DFT results

CoFe (Cmmm), (100) surface, 4.2 Å film
functional: PBEsol
DOS within ~0.2 eV of EF: 1.390 states/eV per atom
highest spin moment of any atom: 2.915 μ_B

manganese bismuth (MnBi) (P6_3/mmc), (10-10) slab, thickness t = 11.0 Å
functional: PBEsol
DOS within ~0.2 eV of EF: 0.523 states/eV per atom
spin polarisation near the Fermi level: 0.01 %
highest spin moment of any atom: 3.515 μ_B

ThCr2Si2-type BaRh2As2 (I4/mmm), (101) surface, 11.5 Å film
functional: LDA
DOS within ~0.2 eV of EF: 0.515 states/eV per atom

Fe2CoNi (P4/mmm), (110) surface, 8.1 Å film
functional: AM05
remark: doubtful: the cells may differ in a second way, such as a distortion that only some of them made, so their differences needn't come from the stated change
DOS within ~0.2 eV of EF: 0.832 states/eV per atom
spin polarisation near the Fermi level: -62.01 %
highest spin moment of any atom: 2.945 μ_B

TaNb(010) surface (Cmme), thickness t = 9.4 Å
functional: PW91
DOS within ~0.2 eV of EF: 1.435 states/eV per atom

AlCu (R-3m)
functional: PBEsol
DOS within ~0.2 eV of EF: 0.333 states/eV per atom

HfPtBi(110) surface (I4mm), thickness t = 12.1 Å
functional: r2SCAN
remark: doubtful
DOS within ~0.2 eV of EF: 0.495 states/eV per atom

TaCo2Ag(110) surface (Fm-3m), thickness t = 8.5 Å
functional: PBE
DOS within ~0.2 eV of EF: 0.858 states/eV per atom